{"formula": "zinc-blende GaAs", "sg": "F-43m", "case": "Sc on Ga's site", "xc": "DD-RSH-CAM", "nearest-neighbour Sc–As distance, charge state 0 [Å]": 2.54, "displacement of Sc from the lattice site in charge state 0 [Å]": 0.13}